Calculated properties

interstitial H in amorphous InGaZnO4 of low density (5.24 g/cm³), 168-atom sample no. 3
functional: r2SCAN
remark: a learned potential made the glass; the activation energy is too high, to judge by measurements
long-range diffusion barrier relative to the most stable site, q = +1: 1.08 eV